crystal; method; remark; breaking Hf-O bond distance at the TS [Å]; d(O–H) at the transition state for the incipient bond [Å]; ν‡ (magnitude of the imaginary frequency, fixed slab) [cm⁻¹]; net Bader charge of the adsorbate at the transition state [e]; zero-point energy contribution to the forward activation barrier [eV]
the reaction Hf(CH3O)(MeCp)2(CH3)* + H* → Hf(MeCp)2(CH3)* + CH3OH* on Hf/N-terminated HfN(100); rev-vdW-DF2; the barrier may be far too high, as the path may not begin at the reactant's lowest pose; 2.78; 1.17; 825; -0.14; 0.08